DFT results

DFT (PBE) run on huanzalaite (magnesium tungsten oxide), (0 0 1) slab, film thickness 10.0 Å finished: ionization energy = 7.71 eV
HSE06@PBE run on TlI [Cmcm], sheet, 1 layer finished: ionization energy = 5.69 eV; vs experiment: TlI (Cmcm): ionisation energy = 5.6 eV (photoelectric emission)
DFT (PBEsol) run on Sr2PH [P3m1], (11-20) slab, film thickness 4.4 Å finished: ionization energy = 3.23 eV
WC run on dibarium stannate, thin (001)-oriented layer, ca. 13 Å thick finished: ionization energy = 3.78 eV